Task: estimate the PBEsol on HSE06 geometries result for the B_Mg-Na_Mg complex in rock-salt MgO (charge +1, spin 1/2, about C1 symmetry, nucleus: Mg with 6 O at 2.02 to 2.12 Å, 2.11 Å from the atom with the most spin) (remark: the isotropic part lacks core polarization).
Answer: isotropic part of the ²⁵Mg hyperfine tensor 3.00 MHz and axial component b of the ²⁵Mg hyperfine tensor (A∥ = A_iso + 2b) -0.53 MHz